Calculations on the gas-phase ion-pair formation e⁻ + Ti(SiMe3)Cl3 → TiCl3⁻ + SiMe3⁺ + e⁻ with PBE0-D3(BJ)//ωB97X-D3(BJ) (remark: not checked against measurements) yield a minimum energy thermochemically required for the reaction at 0 K of 6.03 eV.
With r2SCAN+rVV10, we obtain for zinc and zirconium co-doped GaN, hexagonal BN-like polymorph with planarity enforced, 12.5% and 12.5% of cation sites respectively (stress-free, one quasi-random Ga36Zn6Zr6N48 cell) an effective coordination number around Ga of 3.6, a mean bond length at Ga sites of 1.951 angstrom, an effective coordination number around Zr of 4.3, a mean bond length at Zr sites of 2.093 angstrom, an effective coordination number around Zn of 3.6 and a mean bond length at Zn sites of 2.032 angstrom.
Calculations on polar orthorhombic HfO2 (space group 29) with cation-site Y at 18.8% and compensating O vacancies on 4.69% of the O sublattice (stress-free, one quasi-random Hf26Y6O61 cell) with r2SCAN+rVV10 (remark: the polar phase is strongly distorted) yield a theoretical density of 9.398 g/cm^3 and an effective polar phonon frequency of 269 cm-1.
With DFT (r2SCAN), we obtain for hexagonal CdAuLa (P-62m, No. 189) (r2SCAN structure) a Sharvin conductance per unit area through the (0001) plane of 0.558 ×10¹⁵ S/m², a Sharvin conductance per unit area through the (10-10) plane of 0.416 ×10¹⁵ S/m², a Sharvin conductance per unit area through the (11-20) plane of 0.413 ×10¹⁵ S/m² and a Sharvin conductance per unit area through the (10-11) plane of 0.541 ×10¹⁵ S/m².
Calculations on a Zn atom (with a share of the trapped electrons; neighbours O at 1.94, 2.11 and 2.11 Å; nearest metal In at 2.57 Å; 3.01 Å from the defect) at interstitial H (charge -1; as a hydroxyl; nearest metals Ga at 2.4 Å, Zn at 2.5 Å, Ga at 2.7 Å, In at 2.9 Å and Zn at 3.0 Å) in a-InGaZnO4 at a low density of 5.53 g/cm³ with LAK ΔSCF on r2SCAN geometries (remark: not checked against measurements; a learned potential made the glass; metals trap two of the electrons, and in HSE06 such forms are almost never as stable as charge +1; includes a lasting rearrangement of the glass; without the cell's charged background, about 0.2 eV higher per unit of positive charge) yield a ΔEB(Zn 2p) with respect to the pristine-film Zn average of -0.23 eV.
With CCSD(T)//PBE0-D3(BJ), we obtain for the gas-phase reaction BCl2(NC4H8) → BCl2 + NC4H8 (NC4H8: pyrrolidino) (remark: not checked against measurements) a bond dissociation enthalpy, ΔH_298 of 525.5 kJ/mol.
Calculations on e + MgClBr → Br + MgCl+ + 2e (dissociative ionization, gas phase) with PBE0-D3(BJ)//ωB97X-D3(BJ) (remark: not checked against measurements) yield a minimum energy thermochemically required for the reaction at 0 K of 11.84 eV.
Calculations on MoCl5 adsorbed on a full inhibitor layer of 3-hexyne (bound by hexyne → C6H9* + ½ H2; 2.8 per nm²) on clean TiN(100) (1.78 nm² cell, gas at 10 Pa) with transition-state theory on r2SCAN+rVV10 (remark: not checked against measurements; with estimated vibrations) yield a log10 of the equilibrium fractional coverage by the intact molecule at 400 °C, ignoring reactions of 0.0.
With optB88-vdW//r2SCAN+rVV10, we obtain for the reaction [C5H7O2]* + Hf(MeCp)2Me(OMe) → Me* + [C5H7O2]Hf(MeCp)2(OMe)* (Hf(MeCp)2Me(OMe) = methoxo(methyl)bis(methylcyclopentadienyl)hafnium) at a full inhibitor layer of acetylacetone (enol) (bound by Hacac + OH* → C5H7O2* + H2O; 3.3 per nm²), less one molecule per cell, on amorphous HfO2 with 6.7 OH per nm² (1.19 nm² cell) (remark: not checked against measurements; a product has no bond to the surface, and might desorb; one patch of a glass that a learned potential made) a ΔEr for forming the adsorbed products from the non-interacting reactants of 0.13 eV.
Calculations on the reaction HCOOH* → HCO* + OH* on Ru(0001) precovered with 1.3 (EtCp) per nm² (1.59 nm² cell) with RPBE//rev-vdW-DF2 yield an energy barrier for the surface reaction from the adsorbed initial state of 0.48 eV.
With r2SCAN+rVV10, we obtain for polar orthorhombic Hf0.5Zr0.5O2 (space group 29) with cation-site Sc at 6.25% and compensating O vacancies on 1.56% of the O sublattice ((001) film at -2% biaxial strain, one quasi-random Hf15Zr15Sc2O63 cell) an effective coordination number around Sc of 6.3, a mean bond length at Sc sites of 2.119 angstrom, an effective coordination number around Hf of 6.7, a mean bond length at Hf sites of 2.113 angstrom, an effective coordination number around Zr of 6.7 and a mean bond length at Zr sites of 2.126 angstrom.
Calculations on an O atom (bonded to 2 In, 1 Ga and 1 Zn; 2.79 Å from the defect) at interstitial H (charge -1; as H on metal; nearest metals In at 1.8 Å, In at 2.1 Å, Zn at 2.6 Å, Ga at 3.1 Å and In at 3.2 Å) in amorphous In-Ga-Zn oxide (In:Ga:Zn = 3:1:2) with LAK on r2SCAN geometries (remark: such values missed their lab check; a learned potential made the glass; usually not the lowest form at this charge) yield a ¹⁷O quadrupole coupling constant (C_Q) of -2.02 MHz.